## orthorhombic HfTiAs(210) surface (space group #62)
the study of adsorption in HSE06+D4 (starting from r2SCAN's structures) results
ΔE_H* (HSE06+D4): -1.47 eV
ΔE_N* (HSE06+D4): -2.82 eV
HSE06-D4 adsorption energy of H relative to that of N: 1.35 eV

## TiNbOs (space group Cmcm), (010) surface, slab: large
r2SCAN meta-GGA results
r²SCAN ΔE<sub>ads</sub>(F): -2.084 eV

## monoclinic Bi<sub>24</sub>HfSb<sub>7</sub>Se<sub>48</sub> (space group #8)
r2SCAN+rVV10 results
formation energy per atom: -0.4 eV per atom

## orthorhombic Ti<sub>3</sub>SiN (space group #63)
r2SCAN meta-GGA results
magnetic moment: 0.0 μ_B/atom

## monoclinic CuSn<sub>2</sub>Sb<sub>3</sub> (space group #9)
r2SCAN meta-GGA results
E<sub>form</sub> of the lowest-energy stoichiometric antisite pair: 0.50 eV

## Sr4SnN4 (space group P-1)
r2SCAN meta-GGA results
magnetic moment: 0.0 μ_B/atom

## W7Mo (space group Im-3m)
r2SCAN meta-GGA results
compression modulus: 313 GPa

## tetragonal Ti<sub>3</sub>Al<sub>7</sub> (space group #141)
a learned potential, on slabs that it relaxed and DFT didn't results
⟨γ⟩_Wulff (MLIP-relaxed slabs, not DFT-relaxed): 1.52 J/m^2
fractional contribution of the dominant facet family to the Wulff surface area, using MLFF-relaxed rather than DFT-relaxed slabs: 83.6 %
equilibrium morphology flatness from MLFF-optimised slabs without DFT re-optimisation: 1.03
elongation of the Wulff polyhedron based on surface slabs relaxed by a machine-learned force field instead of DFT: 1
Wulff particle sphericity Ψ (surface slabs relaxed by a machine-learning force field, not DFT): 0.90

## tetragonal Zn<sub>4</sub>BeS<sub>5</sub>(1110) surface (space group #119)
r2SCAN+rVV10 results
electron affinity at the semilocal level: 3.21 eV
semilocal ionization energy: 6.31 eV

## double perovskite Sr<sub>2</sub>AlSbO<sub>6</sub>
r2SCAN+rVV10 results
formation energy per atom: -2.9 eV per atom

## monoclinic CsCu<sub>2</sub>Sc<sub>3</sub>Te<sub>6</sub> (space group #12)
r2SCAN+rVV10 results
magnetic moment: 0.0 μ_B/atom

## orthorhombic Ta<sub>2</sub>Ge(112) surface (space group #62)
r2SCAN meta-GGA results
surface formation energy: 2.2 J/m^2